Zr3HfCN3 (Amm2) was studied in GGA-PBEsol, where its bulk resistivity at room temperature equals 13 μΩ-cm.

Be<sub>2</sub>Sn<sub>2</sub>PAs<sub>3</sub> (C2, no. 5) (biaxial ε<sub>∥</sub> = +3%, (001) plane) was studied in LDA, where its computed minimum direct energy gap equals 0.658 eV.

Au<sub>2</sub>Ag<sub>3</sub> (I4/mmm, no. 139) (pressure: 3 GPa) was studied in LDA (remark: without LO-TO splitting), where its ω<sub>max</sub>(Γ) equals 191 cm⁻¹.

CaCrBr<sub>5</sub>Cl (P1, no. 1) was studied in rVV10, where its total magnetic moment per atom equals 0.3 μ_B/atom.

anatase titanium(IV) oxide (strained +4.5% in shear between [001] and [100]) was studied in GGA-PBEsol, where its computed minimum direct energy gap equals 2.450 eV. Measurements on unstrained TiO2 (anatase, I41/amd) find a smallest direct gap of 3.5 eV.

Within r²SCAN, SrGeV<sub>2</sub>O<sub>8</sub> (C2/m, no. 12) is found to have a lattice parameter a of 8.369 Å, a lattice constant b of 5.515 Å, a unit cell dimension c of 7.156 Å, a density ρ of 3.928 g cm⁻³, an average nearest-neighbor distance ⟨d<sub>NN</sub>⟩ of 1.784 Å and a conventional-cell β of 92.83 deg.

Sn7C (P-43m) was studied in HSEsol, where its computed VBM–CBM gap equals 0.0 eV.

Within PBEsol+DMFT, B2 nickel monoaluminide (Pm-3m, no. 221) is found to have a largest local d moment surviving at long times in the paramagnet of 0.030 Bohr magnetons, a highest instantaneous on-site magnetic moment of the d electrons of 0.929 Bohr magnetons and a QP mass enhancement of 1.156.